Calculated properties

Formula	Symmetry	Case	Method	Remark	Formation enthalpy [eV/atom]
AgPtNi2Cd3Sn3	Pm	-	MACE-MPA-0 (machine-learned potential)	-	-0.13
AgCuAu2Sn2	Cmcm	-	PET-OMat-S (machine-learned potential)	-	-0.10
ordered Mg0.25Cd0.5Zn0.25S	Amm2	-	MACE-MPA-0 (machine-learned potential)	-	-0.85
HfTi2	C2/m	-	PET-OMat-S (machine-learned potential)	-	0.03
Li2AsPSe4	P1	-	PW91	-	-0.56
BiSbS3	-	freestanding sheet	r2SCAN	doubtful: it includes the strain energy of another functional's geometry	-0.32
Li2Au5	C2/m	-	PBEsol	-	-0.27
Al7Ga	Fm-3m	-	PET-OMat-S (machine-learned potential)	-	0.01
Be2YNbSi2	P-3m1	-	PET-OMat-S (machine-learned potential)	-	-0.57
LaAlNb2O8	Cm	-	revPBE	doubtful: it includes the strain energy of another functional's geometry	-2.67
ZrPtS2Se2	Pm	freestanding sheet, 1 layer thick	r2SCAN+D3(BJ)	-	-0.92
In2SeS	P3m1	sheet, 1 layer	PBE+D3(BJ)	-	-0.46